Zr3Ni2IrAl3 [P-62m, hexagonal] by r2SCAN meta-GGA → R at λ = 450 nm 53 %, R at λ = 550 nm 58 %, R at λ = 633 nm 59 %, R at λ = 650 nm 59 %
CoPd2Pt [P4mm] by r2SCAN meta-GGA → Fermi-level DOS projected onto Co 3d orbitals (per eV per Co atom) 1.46, Fermi-level DOS projected onto Pd 4d orbitals (per eV per Pd atom) 0.54, Fermi-level DOS projected onto Pt 5d orbitals (per eV per Pt atom) 0.50
ScCr2HfS6 [R3, rhombohedral] by r2SCAN meta-GGA → plasma energy 1.25 eV, v_F,rms 1.89 ×10⁵ m/s, ρλ 64.2 ×10⁻¹⁶ Ω m², minimum plasma energy ħω_p 1.21 eV, maximum plasma frequency 1.33 eV, ρ_0λ along the best axis 58.0 ×10⁻¹⁶ Ω m²
NaSb(PO4)2 [C2/m, monoclinic], Sb-121 Mossbauer data by r2SCAN meta-GGA → Sb isomer shift relative to InSb 9.27 mm/s, quadrupole coupling eQV_zz at the Sb site -1.65 mm/s, main component V_zz of the EFG tensor at Sb 3.77 ×10²¹ V/m², antimony electric field gradient (EFG) asymmetry parameter 0.07
Y2ScGaC [P4/mmm, tetragonal] by r2SCAN meta-GGA → atomic volume 21.2 A^3/atom
SrCuScTe3 [P21/m, monoclinic] by r2SCAN + spin-orbit coupling → spin splitting of the valence band 0.00 meV, spin-splitting parameter α of the valence band 0.00 eV Å, CB spin splitting 0.00 meV, conduction-band spin-splitting coefficient α 0.00 eV Å
Pd5AuSb [P4/mmm] by r2SCAN meta-GGA → formation energy from the elements -0.25 eV/atom
manganese(III) metaphosphate (MnP3O9) [Pccn, orthorhombic] by r2SCAN+U → effective mass of electrons 1.70 m_e
ScMgRh4In2 [P4/mmm] by r2SCAN meta-GGA → ε″ (interband, 0.5 eV) 30, ε″ (interband, 0.75 eV) 33, ε″ (interband, 1 eV) 31, ε″ (interband, 1.25 eV) 27, ε″ (interband, 1.5 eV) 26, ε″ (interband, 2 eV) 20
Sr4AuGa [C2/c, monoclinic] by r2SCAN meta-GGA → average atomic basin volume of strontium from Bader analysis 28.5 Å3, average atomic basin volume of gold from Bader analysis 50.4 Å3, average atomic basin volume of gallium from Bader analysis 64.0 Å3
Tl2H2Te [R-3m] by r2SCAN+rVV10 shifted to the HSE06 gap → long-wavelength refractive index 3.26, high-frequency dielectric constant 10.6, index of refraction n for 589 nm light 3.85, long-wavelength birefringence 0.068, Δn at 589 nm 0.240, direct absorption onset at α = 1 μm⁻¹ 1.69 eV
LiTlZrF6 [P-31c, trigonal] by r2SCAN meta-GGA → effective mass of electrons 1.90 m_e